formula	space group	system	functional	remark	result
Be2MgHg2Se3Te2	Cm	-	mTASK	-	electron effective mass 0.21 m₀
Al2In2AsSb3	P3m1	neutral Al vacancy (V_Al) (next to 1 As and 3 Sb), 32-atom host supercell	DFT-r2SCAN	doubtful	total magnetic moment per cell 0.937 μ_B
Fe2P2O7	P21/c	(010) surface, 4.9 Å film	DFT-PBEsol	-	γ_surf 0.6 J m⁻²
VIr3	P63/mmc	(10-10) surface, 9.4 Å film	DFT-r2SCAN	-	workfunction 5.2 eV
Pt2MgCa2	-	(100) surface slab, thickness: approx. 9 Å	HISS	-	theoretical bandgap energy 0.0 eV
ZrTeHI	R3m	sheet, 1 layer	DFT-r2SCAN	doubtful	IP 4.6 eV
CoIr (10-11)	P-3m1	slab thickness = 6.6 Å	DFT-HSE06	-	theoretical bandgap energy 0.0 eV
Al3NiRh2Zr2Hf	Amm2	-	DFT-r2SCAN	-	lattice parameter a 3.474 angstrom; b 12.18 angstrom; unit-cell parameter c 7.064 angstrom; volumetric mass density 7.852 g/cm^3; ⟨dNN⟩ 2.606 angstrom; minimum atomic pair distance r_min 2.442 angstrom
Fe8Si (1 1 0)	I4/mmm	slab thickness = 10.3 Å	rMS-RPBEl	-	workfunction 4.7 eV
NbZr3C2N2	R-3m	W replacing Nb (W_Nb), on 1 of 4 sublattice sites	DFT-r2SCAN	-	N(E) within ~0.4 eV of EF 0.297 states/eV per atom
CuZr6Te2 (10-10)	P-62m	slab thickness = 6.6 Å	DFT-HSE06	doubtful: it includes the strain energy of another functional's geometry	γ_surf 1.4 J m⁻²
Zn5CdSe4S2	P31m	-	SevenNet-l3i5 (machine-learned potential)	-	formation energy -0.7 eV/atom